Calculated properties

Crystal & Symmetry & Method & Formation energy [eV/atom] \\
\hline
AgGa$_4$P$_3$Se$_2$ & R3m, no. 160 & r2SCAN+rVV10 & -0.4 \\
Fe7As16 & C2/m & r2SCAN & -0.1 \\